* RuO4* → RuO3* + O* on Ru(0001) precovered with 11.8 H/nm², 1.02 nm² cell: r2SCAN+rVV10//rev-vdW-DF2 (remark: the same calculation in rev-vdW-DF2 missed its lab check on clean surfaces' barriers; the clean surface's value is doubtful) change in transition-state energy from the clean surface, with both energies relative to the gas 1.52 eV